We ran HSE06 ΔSCF on r2SCAN geometries on Sb on Sn's site next to a vacancy of O in rutile SnO2 (P42/mnm) (charge +1, atom: Sn with 5 O at 2.00 to 2.07 Å, 2.2 Å from the defect) (remark: such values missed their lab check, which had only other elements) and found that its Sn 3d core-electron binding energy shift (ΔCEBE) relative to the pristine lattice is 0.57 eV.